First-principles data

crystal, space group, case, functional, remark, result
V3Pd2Pt, P4/mmm, -, DFT (r2SCAN), -, bulk modulus 230 GPa
YBr3, P63/m, -, DFT-PBEsol, -, theoretical min. direct gap 2.884 eV
Ni5S, C2/m, -, DFT (r2SCAN), "doubtful: the cells may be in different spin or electronic states, so their differences needn't come from the stated change", density of states N(E) averaged over approximately E_F ± 0.2 eV 1.097 states/eV per atom
LuNi7O12, Im-3, -, DFT (r2SCAN), -, volume per atom 9.1 Å³/atom
PrPtPdGa, P63mc, -, DFT-PBEsol, -, density ρ 11.22 g/cm3; average nearest-neighbor distance 2.706 Å; lattice parameter along the a axis 4.368 Å; c-axis lattice parameter 9.178 Å; mean distance between the gallium site and the 6 closest atoms 2.623 Å
C14H18Au2Cl4N2, C2/m, +1.5% (001) biaxial strain, DD-RSH-CAM, -, theoretical energy gap 4.05 eV
Sn6GeSi3, R3m, -, DFT-PBEsol, -, formation energy from the elements 0.14 eV atom⁻¹
La2Zn5Ga3, P-4m2, -, PET-OMat-S (machine-learned potential), without LO-TO splitting, highest optical phonon frequency at Γ 214 cm⁻¹
Ca2Pd3As, R-3m, -, PET-OMat-S (machine-learned potential), without LO-TO splitting, highest optical phonon frequency at Γ 220 cm⁻¹
CF2OS, P21/c, -2.25% (010) biaxial strain, rVV10, -, CBM effective mass 3.30 m_e
pseudobrookite Sc2TiO5, -, "+2.4% (001) biaxial strain, out-of-plane dimension fixed", DFT (r2SCAN), -, average nearest-neighbor distance 2.011 Å; minimum first-shell distance around Sc 2.093 Å; maximum first-shell Sc–neighbour separation r_max 2.255 Å
Pd2AlGe, P21/c, -, hybrid DFT (HSE06), -, formation energy from the elements -0.76 eV atom⁻¹
TlCaSbBr6, P312, -, DFT-PBEsol, -, hole effective mass m_h* harmonically averaged over directions 1.263 m_e; shear modulus (VRH average) 4.99 GPa; Hill-averaged Young's modulus 13.48 GPa; elastic stiffness coefficient c11 27.69 GPa; elastic stiffness coefficient c12 17.26 GPa
HgZn5S5Se, P3m1, -, DFT (LDA), -, bulk modulus 78 GPa
Nb8CuNi3In12, R-3m, -, PET-OMat-S (machine-learned potential), without LO-TO splitting, highest optical phonon frequency at Γ 301 cm⁻¹
Zn7S2Se2Te3, R3m, -, DFT-PBEsol, -, hole effective mass m_h* harmonically averaged over directions 0.235 m_e
MgHg4Zn3S8, P3m1, -, DFT (r2SCAN), -, CBM effective mass 0.12 m_e
BaYFeNiO5, P4mm, -, DFT (LDA), doubtful, magnetic moment per atom 0.35 μB/atom
Ag2In2S3Te, C2, -, DFT-PBEsol, doubtful: the gap is so narrow that the bands may be inverted, CBM effective mass 0.05 m_e
Y4AuHg, P4/mmm, on the lattice of Y4AuZn, MACE-MPA-0 (machine-learned potential), -, bulk modulus 60 GPa
Lu3NbO7, Pnma, -, DFT-PBEsol, -, bulk modulus 146 GPa
Ag2MoTe4, I-42m, -, hybrid DFT (HSE06), -, theoretical energy gap 0.66 eV
C2H6Se6, P21/c, -0.5% uniaxial strain along [010], HSE06+D3, -, lattice parameter along the a axis 9.365 Å; b 4.314 Å; c-axis lattice parameter 15.41 Å; density ρ 2.905 g/cm3; average nearest-neighbor distance 1.517 Å; minimum first-shell distance around C 1.461 Å
La2TbAg, P4/mmm, -, DFT-PBEsol, -, magnetic moment per atom 1.60 μB/atom
Fe3GaN, Cmcm, +0.5% biaxial strain in the (001) plane, hybrid DFT (HSE06), doubtful, strain energy E_s 0.051 meV per atom; average in-plane stress (tensile positive) 0.200 GPa
Y6ScGaN8, P2/m, -, PET-OMAD-S (machine-learned potential), -, volume per atom 13.3 Å³/atom
beta-O, -, -, Hartree-Fock, -, largest single-site spin moment (m_max) 0.908 μB
La2Ag2ZnCd, P-3m1, -, mBEEF, -, density of states N(E) averaged over approximately E_F ± 0.4 eV 0.700 states/eV per atom
Hf2ZrPbO8, P-42m, -, WC, -, CBM effective mass 0.88 m_e
SrCaS2O8, R-3, "+1.6% uniaxial strain along [0001], other dimensions held", hybrid DFT (HSE06), -, CBM effective mass 0.49 m_e
cubic perovskite CsMnCl3, -, -, DFT (r2SCAN), -, largest single-site spin moment (m_max) 4.352 μB
RbK2Cu3P2, R-3m, +0.75% strain applied along the [11-20] axis, PET-OMat-S+D3(BJ) (machine-learned potential), -, strain energy E_s 0.145 meV per atom; stress along the uniaxial loading direction (positive for tension) 0.259 GPa